Compound, Space group, Functional, Calculated smallest direct gap [eV]
VTl3O4, Imm2, TASK, 3.539